DFT results

When AlGa3P3N (space group Pmm2, no. 25) is calculated with GFN1-xTB (tight binding) (remark: without LO-TO splitting), the ω_max(Γ) is 397 cm^-1. When HgMnIn2F6 (space group Fm-3m, no. 225) is calculated with hybrid DFT (HSE06) (remark: without LO-TO splitting), the ω_max(Γ) is 598 cm^-1. We ran evGW0@r2SCAN on ZrS2 (space group R-3m) and found that its computed minimum vertical band gap is 2.788 eV. When BiNa2Cs (space group Fm-3m, no. 225) is calculated with SCAN, the average electron effective mass is 0.05 m₀. We ran optB88-vdW on Sr4As2HBr (space group R-3m) and found that its V/N is 30 Å^3/atom. When vanadium monosulfide (space group Pnma, no. 62) (sheared by +1.5% between the [001] and [100] axes) is calculated with DFT-PBEsol (remark: without LO-TO splitting), the ω_max(Γ) is 421 cm^-1. When ZnGeS3 (space group R-3) is calculated with DFT-PBEsol, the computed minimum vertical band gap is 1.034 eV. When PtPdF6 (space group R-3, no. 148) is calculated with r2SCAN+rVV10+SOC, the average DOS within approximately ±0.2 eV of the Fermi level is 1.135 states/eV per atom. When InLa3C (space group Pm-3m, no. 221) is calculated with hybrid DFT (HSE06), the V/N is 29 Å^3/atom. When CuNiBa2As2 (space group P-6m2, no. 187) is calculated with optB86b-vdW, the average DOS within approximately ±0.2 eV of the Fermi level is 0.539 states/eV per atom. We ran hybrid DFT (HSE06) on Ag2LaSrP2 (space group P-3m1, no. 164) and found that its average DOS within approximately ±0.2 eV of the Fermi level is 0.304 states/eV per atom. When Cd2K2F4BrCl (space group I4mm, no. 107) is calculated with WC, the ΔEf is -2.2 eV per atom. We ran DFT (r2SCAN) on BiYO2S (space group P3m1, no. 156) and found that its lowest zone-center optical phonon frequency (negative if imaginary) is 94.60 cm^-1, its directionally averaged lattice thermal conductivity κL at 300 K is 4.585 W/m·K, its lattice thermal conductivity κ⊥ (normal to c) at 300 K is 4.873 W/m·K, its c-axis lattice thermal conductivity at 300 K is 4.007 W/m·K and its direction-averaged lattice contribution to the thermal conductivity at 300 K with every element isotopically pure is 4.589 W/m·K. When GaCsSe2 (space group C2/c, no. 15) (at 2 GPa) is calculated with DFT (r2SCAN) (remark: without LO-TO splitting), the ω_max(Γ) is 296 cm^-1. When ZnCd2Al2Se6 (space group P1) is calculated with hybrid DFT (HSE06), the computed E_gap is 2.5 eV. When TiIrP (space group F-43m) (at 2 GPa) is calculated with hybrid DFT (HSE06), the lattice parameter along the a axis is 5.729 Å, the theoretical density is 9.574 g/cm^3, the mean nearest-neighbour (NN) spacing is 2.481 Å and the average of the 4 shortest interatomic distances from the P site is 2.481 Å.